DFT results

Crystal; Symmetry; Functional; Remark; Energy relative to the R3m structure [meV/atom]
SiC; P-6m2; LAK; doubtful: it includes the strain energy of another functional's geometry; 1569